Computed values

La2MnAuN in P4/mmm | optB88-vdW | density of states within about 0.4 eV of the Fermi energy: 1.008 states/eV per atom | spin polarization P close to the Fermi level: -23.00 % | maximum local spin moment: 2.848 Bohr magnetons
rhombohedral ordered Sn0.5GeSi1.5N4 in R-3m, neutral germanium on the silicon site (Ge_{Si}), 28 atoms per supercell | SCAN0 | theoretical widest gap in the density of states around EF: 4.334 eV | theoretical highest occupied to lowest unoccupied eigenvalue gap: 4.334 eV